{"formula": "gaseous BH2(CF3)", "case": "name: (trifluoromethyl)borane", "xc": "ωB97M-V//ωB97X-D3(BJ)", "vertical ionization energy [eV]": 12.90, "adiabatic ionization energy [eV]": 11.56}
{"formula": "Cu2O(100) with 5.6 bridging OH per nm² (a model of copper's native oxide)", "case": "(benzene)(1,3-cyclohexadiene)ruthenium adsorbed, 1.43 nm² cell", "xc": "rev-vdW-DF2//r2SCAN+rVV10", "remark": "not checked against measurements", "molecular adsorption energy (negative if bound) [eV]": -0.74}
{"formula": "gas-phase dissociative ionization e⁻ + SeH(NHMe) → SeH + NHMe⁺ (rearranged) + 2 e⁻", "xc": "ωB97M-V//ωB97X-D3(BJ)", "remark": "not checked against measurements", "thermochemical threshold energy at 0 K [eV]": 8.10}
{"formula": "wurtzite AlN with 2.08% Mg on the cation sublattice and 2.08% O on the anion sublattice", "case": "zero stress, one Al47MgN47O SQS supercell, coherent switching path through the planar layered-hexagonal structure", "xc": "DFT-LDA", "remark": "the same calculation in r2SCAN+rVV10 missed its lab check; real films switch at far lower fields", "intrinsic coercive field from the path's steepest slope (forward) [MV/cm]": 27.1, "intrinsic coercive field from the path's steepest slope (backward) [MV/cm]": 27.0}
{"formula": "underdense amorphous InGaZnO4 of density 5.24 g/cm³", "case": "O atom (neighbours Ga at 1.88 Å (which has 4 O), Zn at 1.98 Å (4 O), In at 2.24 Å (7 O); 2.75 Å from the defect) at an O vacancy (charge +1; the missing O was bonded to 1 In, 2 Ga and 1 Zn; nearest metals Ga at 1.8 Å, Ga at 1.9 Å, In at 2.7 Å, Zn at 2.9 Å and Zn at 3.7 Å)", "xc": "HSE06 on r2SCAN geometries", "remark": "not checked against measurements; a learned potential made the glass; this form is never the stable one in HSE06", "isotropic ¹⁷O hyperfine coupling [MHz]": -27.4, "principal ¹⁷O hyperfine value (smallest in size) [MHz]": -15.9, "principal ¹⁷O hyperfine value (middle in size) [MHz]": -16.3, "principal ¹⁷O hyperfine value (largest in size) [MHz]": -49.9}
{"formula": "amorphous Ga-Zn oxide (Ga:Zn = 1:2)", "case": "O atom (bonded to 2 Ga and 2 Zn; 3.71 Å from the defect) at an O vacancy (charge +2; the missing O was bonded to 1 Ga and 2 Zn; nearest metals Zn at 2.5 Å, Zn at 2.5 Å, Ga at 2.9 Å, Ga at 3.1 Å and Ga at 3.4 Å)", "xc": "HSE06 on r2SCAN geometries", "remark": "such values missed their lab check; a learned potential made the glass; includes a lasting rearrangement of the glass; the sign means little, as η is near 1", "quadrupole coupling C_Q of ¹⁷O [MHz]": -2.85}
{"formula": "gaseous ZnCl(NH2)", "case": "name: amidochlorozinc", "xc": "PBE0-D3(BJ)//ωB97X-D3(BJ)", "remark": "not checked against measurements", "vertical ionization energy [eV]": 9.64, "adiabatic ionization energy [eV]": 9.29, "adiabatic electron affinity [eV]": 0.46, "anion vertical detachment energy [eV]": 1.64}
{"formula": "aqueous reaction Si(OH)F2-CH3 + H2O (Si–C cleavage, low-k organosilicate cluster model)", "case": "neat H₂O, 3 added explicit H₂O, associative route other than the lowest-lying one located", "xc": "LC-ωPBE-D3(BJ)/SMD//B3LYP-D4", "remark": "this method missed its lab check", "Gibbs energy barrier at 25 °C (largest rise from the reactants or any minimum reached first) [kJ/mol]": 163.0}
{"formula": "reaction MoCp2Cl2* + Zn* → MoCp2Cl* + ZnCl* on Mo(110)", "xc": "rev-vdW-DF2", "remark": "this method puts whole depositions too far uphill", "reaction energy (each species adsorbed separately) [eV]": -2.65}
{"formula": "In-Ga-Zn oxide (amorphous, 1:3:2 metal atomic ratio)", "case": "Zn atom (bonded to 4 O; 3.30 Å from the defect) at interstitial H (charge +1; as a hydroxyl; nearest metals Ga at 2.4 Å, In at 2.7 Å, In at 2.7 Å, Ga at 3.0 Å and Zn at 3.3 Å)", "xc": "r2SCAN meta-GGA", "remark": "such values missed their lab check; a learned potential made the glass", "quadrupole coupling C_Q of ⁶⁷Zn [MHz]": 17.5, "field-gradient asymmetry η": 0.55}
{"formula": "LuPd2Si2", "sg": "I4/mmm", "case": "(101)-oriented single crystal, current in the (101) plane at 90° to [010], completely diffuse boundary scattering at the surfaces", "xc": "r2SCAN + a Boltzmann size-effect model", "remark": "not checked against measurements; its bulk resistivity comes from a calculation that missed its lab check", "square-wire resistivity at 295 K (5 nm wide) [μΩ cm]": 24.1, "square-wire resistivity at 295 K (10 nm wide) [μΩ cm]": 17.6, "square-wire resistivity at 295 K (20 nm wide) [μΩ cm]": 14.3}
{"formula": "Sc-doped zinc-blende GaN (25% of cations replaced)", "case": "fully relaxed, single Ga36Sc12N48 SQS", "xc": "r2SCAN+rVV10", "remark": "not checked against measurements", "energy relative to the wurtzite phase [meV per formula unit]": 61.1}
{"formula": "defect complex of an oxygen vacancy and an added hydrogen atom near the a-HfO2/a-InGaZn4O7 heterointerface", "case": "distance from interface 1 into the amorphous InGaZn4O7: 0.6 Å", "xc": "HISS", "remark": "one site in one model; not checked against measurements", "binding energy (positive if bound) relative to a free H atom (charge +1 before and after) [eV]": 3.49}
{"formula": "hydrolysis of the Si–N bond in the silicon nitride cluster model Si(NH2)2F-NHSiH3 by water in aqueous solution", "case": "pure water, 2 explicit water molecules added, via the associative pathway", "xc": "ωB97M-V/C-PCM//B3LYP-D4", "remark": "this method missed its lab check; the change with temperature is unreliable; ωB97M-V's Si-N barriers are far below those from measured etch rates", "log10 of the Eyring rate per bond in s⁻¹ (80 °C, in pure water)": 0.9, "log10 of the Eyring rate per bond in s⁻¹ (160 °C, in pure water)": 1.2}
{"formula": "Pb2P3O10", "sg": "Cm", "case": "r2SCAN structure, axes c < a < b", "xc": "r2SCAN + Boltzmann transport with a constant mean free path", "remark": "this method missed its lab check; a component's sign depends on the scattering that is assumed; so anisotropic that a polycrystal's value can lie far from the mean", "ordinary weak-field Hall coefficient at 295 K (negative if electron-like) (averaged over directions) [×10⁻¹⁰ m³/C]": 5.11}
{"formula": "α-cristobalite SiO2(101) slab with single (Q3) silanols at a coverage of 4.9 nm⁻²", "case": "C atom (in a molecule with no bond to the surface; bonded to 2 H and 2 C; one of 2 alike) of intact adsorbed trimethyl(pyrrolidino)silane, coverage = 0.61/nm2", "xc": "HSE06 ΔSCF on r2SCAN+rVV10 geometries", "remark": "not checked against measurements", "core-level C 1s binding-energy shift (relative to C bonded to 2 H and 2 C in gaseous SiMe3(NC4H8)) [eV]": -0.04}
{"formula": "gas-phase negative ion formation via e⁻ + MoH(CO)3 → Mo(CO)3 + H⁻", "xc": "CCSD(T)//ωB97X-D3(BJ)", "remark": "not checked against measurements", "thermochemical threshold energy at 0 K [eV]": 0.94}
{"formula": "gas-phase ion-pair formation e⁻ + Hacnac → acnac⁺ (rearranged) + H⁻ + e⁻", "case": "parent molecule: 4-methylamino-3-penten-2-one, acnac: the neutral radical of the 4-methylamino-3-penten-2-onato ligand", "xc": "ωB97M-V//ωB97X-D3(BJ)", "remark": "not checked against measurements", "thermochemical threshold energy at 0 K [eV]": 9.31}
{"formula": "hcp Co", "case": "tungsten substitutional (W_Co)", "xc": "RPBE", "remark": "this method missed its lab check", "relaxation volume [Å³]": 3.7, "slope of the formation energy with tensile biaxial strain in the (001) plane [meV/%]": -78, "slope of the formation energy with tensile strain under uniaxial stress along [100] [meV/%]": -22}
{"formula": "3C-SiC", "sg": "F-43m", "case": "molybdenum substituting for carbon (Mo_C), 1×10²⁰ cm⁻³ defects in the +2 charge state, Mo displaced from the lattice site on relaxation, without phonon–carrier scattering", "xc": "r2SCAN + T-matrix and Boltzmann transport", "remark": "this method missed its lab check on dopants that give free carriers; the defect's scattering is probably a little low; may not be converged in the phonon mesh", "lattice thermal conductivity at 300 K (free paths limited by boundaries to 20 nm) [W/(m K)]": 25.9, "lattice thermal conductivity at 300 K (free paths limited by boundaries to 100 nm) [W/(m K)]": 48.4, "lattice thermal conductivity at 300 K (free paths limited by boundaries to 1000 nm) [W/(m K)]": 70.3}
{"formula": "β-Si3N4", "case": "cadmium substituting for silicon (Cd_Si), charge -2, atom: Si with 4 N at 1.63 to 1.76 Å, 3.0 Å from the defect", "xc": "r2SCAN ΔSCF", "remark": "such values missed their lab check; the frozen core may make Si's shifts 10 to 20% too large", "core-level Si 2p binding-energy shift (relative to the perfect crystal) [eV]": -1.49, "initial-state part of the Si 2p shift (relative to the perfect crystal) [eV]": -1.48, "final-state (screening) part of the Si 2p shift (relative to the perfect crystal) [eV]": -0.01}
{"formula": "amorphous Al2O3 with 7.2 OH per nm²", "case": "reaction O-H* + MoCl5 → O-MoCl4* + HCl at a full inhibitor layer of bis(dimethylamino)dimethylsilane (bound by SiMe2(NMe2)2 + H* → SiC4H12N* + C2H7N; 1.8 per nm²), less one molecule per cell,, 1.11 nm² cell", "xc": "HSE06-D3(BJ)//r2SCAN+rVV10", "remark": "not checked against measurements; one patch of a glass that a learned potential made; the slab has a lower form", "transition-state energy (relative to the separated reactants) [eV]": -1.35, "activation barrier (from the adsorbed state) [eV]": 0.44, "shift of the transition-state energy by the inhibitor (inhibited less uninhibited surface, each at its best site) [eV]": 0.09, "reaction energy (from the separated reactants to the adsorbed products) [eV]": -2.36, "reaction energy (from the separated reactants to the separated products) [eV]": -1.90}
{"formula": "the third transition state in the aqueous cleavage of the Si-N bond of Si(OH)3-NHSiH3 (a cluster model of silicon nitride) by NH3", "case": "3 further explicit waters, etchant at 1 mol/L, associative path; at this point: Si-N forms", "xc": "B3LYP-D4/C-PCM", "Si-N distance (bond to the leaving group) [Å]": 1.974, "magnitude of the imaginary frequency [cm-1]": 136, "Si-N distance (forming bond) [Å]": 2.722, "angle between the forming bond and the bond to the leaving group [degrees]": 83}
{"formula": "aqueous complex formation ([Ni(H2O)6]^2+ + CH2N5^- = [Ni(CH2N5)(H2O)5]^+ + H2O)", "case": "ligand, in any protonation state: 5-aminotetrazolate", "xc": "PBE0-D3(BJ)/SMD//B3LYP-D4 with no outer waters", "remark": "the same calculation in ωB97M-V/SMD missed its lab check; the method's mean absolute error on like measurements is 8.8 log units", "log10 of the binding constant at 25 °C": 7.5}
{"formula": "amorphous TiO2 with 4.1 OH per nm²", "case": "reaction O-H* + TiCl4 → O-TiCl3* + HCl, 1.46 nm² cell, gas at 10 Pa", "xc": "transition-state theory on r2SCAN+rVV10", "remark": "not checked against measurements; one patch of a glass that a learned potential made", "Arrhenius activation energy of desorption of the gaseous product (250 °C) [eV]": 0.40, "log10 of the prefactor of desorption of the gaseous product in s⁻¹ (250 °C)": 15.2, "log10 of the rate constant of desorption of the gaseous product in s⁻¹ (250 °C)": 11.4}
{"formula": "HfO2(-111) (monoclinic, clean surface)", "case": "ordered monolayer of the thiol C6HF5S (R-SH → RS* + H*, R = pentafluorophenyl, H* on a surface anion), surface density 3.44 molecules per nm², 3 in each cell", "xc": "r2SCAN+rVV10 on rev-vdW-DF2 geometries", "remark": "this kind of calculation missed its lab check; such changes were mostly too negative", "change in work function on coating (the step in the vacuum level, with no band bending) [eV]": 0.89}
{"formula": "Al3Sc", "sg": "Pm-3m", "case": "free-standing 3.07 nm thick (111) film, 13 atomic layers, with 3.5 H atoms/nm² adsorbed in an ordered layer on the top face, 300 K, current along [1-21]", "xc": "r2SCAN meta-GGA", "remark": "not checked against measurements", "ballistic conductance per width (Fermi level shifted by -0.2 eV) [G₀/nm]": 14.8, "ballistic conductance per width (Fermi level shifted by -0.1 eV) [G₀/nm]": 13.5, "ballistic conductance per width (Fermi level shifted by +0.1 eV) [G₀/nm]": 14.7, "ballistic conductance per width (Fermi level shifted by +0.2 eV) [G₀/nm]": 13.9}
{"formula": "gas-phase reaction Lu(OMe)3 → LuH(OMe)2 + HCHO", "xc": "PBE0-D3(BJ)", "remark": "not checked against measurements; the saddle lies below the separated products", "activation enthalpy at 298 K (one step) [kJ/mol]": 173.3, "activation entropy at 298 K and 1 bar (one step) [J/(mol K)]": -19}
{"formula": "V_O defect in amorphous In-Ga-Zn oxide, In/Ga/Zn = 1/4/1", "case": "174-atom supercell, sample 7", "xc": "HISS + transition-state theory with r2SCAN prefactors", "remark": "a learned potential made the glass; not checked against measurements", "log10 of the defect's diffusivity in cm²/s (charge +2, at 100 °C)": -25.6, "log10 of the defect's diffusivity in cm²/s (charge +2, at 200 °C)": -20.7, "log10 of the defect's diffusivity in cm²/s (charge +2, at 300 °C)": -17.6, "log10 of the defect's diffusivity in cm²/s (charge +2, at 400 °C)": -15.3}
{"formula": "the gas-phase ligand exchange Ru(C2H5)Cp(CO)2 + SiH2Cl2 → RuCpCl(CO)2 + SiH2ClCH2CH3", "xc": "ωB97M-V//ωB97X-D3(BJ)", "remark": "not checked against measurements; part of the path wasn't followed, so the barrier may be higher", "activation enthalpy at 298 K (from separated reactants, singlet path) [kJ/mol]": 122.3}
{"formula": "H-covered Si(100)-p(2×1) with all dimers doubly occupied (one H per dimer Si)", "case": "C atom (in CH3Zn; bonded to 3 H and Zn) of reacted ZnMe2 (split into CH3Zn (on Si) and CH3 (on Si)), coverage = 0.85/nm2", "xc": "r2SCAN on r2SCAN+rVV10 geometries", "remark": "other products may be lower; a charge-transfer final state, so the main line may lie higher", "Bader charge of C (with the core hole, counting its charge) [e]": -1.21, "adsorbate's gain of Bader electrons with the core hole (which overstates the charge transfer)": 0.45}
{"formula": "HF adsorbed on Si0.5Ge0.5(100)-(2×1), with one H on each dimer atom", "case": "coverage 0.82 per nm², intact", "xc": "RPBE-D3//r2SCAN+rVV10", "remark": "not checked against measurements; one random arrangement of the alloy", "adsorption energy (negative if bound) [eV]": -0.16}